DFT results

## amorphous HfSiO4, Ni on Hf's site, mean over sites
HSE06 results
remark: this method failed its lab check; a learned potential made the glass; only 1 of 6 sites gave a value
effective correlation energy U for charge state -1: 1.32 eV

## amorphous HfO2, Fe on Hf's site, mean over sites
HSE06 results
remark: this method failed its lab check; a learned potential made the glass; only 1 of 6 sites gave a value
effective correlation energy U for charge state 0: 0.90 eV

## amorphous Si3N4, N vacancy, mean over sites
HSE06 results
remark: this method failed its lab check in oxides; a learned potential made the glass
effective correlation energy U for charge state 0: 0.18 eV

## amorphous LaAlO3, interstitial Ag, mean over sites
HSE06 results
remark: this method failed its lab check; a learned potential made the glass; only 3 of 6 sites gave a value
effective correlation energy U for charge state +2: 0.31 eV

## amorphous La2Si2O7, interstitial Cu, mean over sites
HSE06 results
remark: this method failed its lab check; a learned potential made the glass
effective correlation energy U for charge state +1: 2.95 eV
effective correlation energy U for charge state 0: -0.85 eV